Crystal; System; Theory; Remark; in-plane infrared intensity Ix + Iy per cell [km/mol]
otherwise H-passivated Si(001)-(2×1) surface; "band of the antisymmetric deformation of SiH3 bonded to Ge (mixed with the antisymmetric deformation of SiH3 bonded to Si; 2 modes per cell) at the reacting site after the step Si2H6(g) → SiH3* + SiH3* (at neighbouring atoms of two dimers in one row (bare Si and bare Ge)), 2.4 nm² cell"; PBEsol; "not checked against measurements; the product may have lower forms; rough, from few k-points"; 150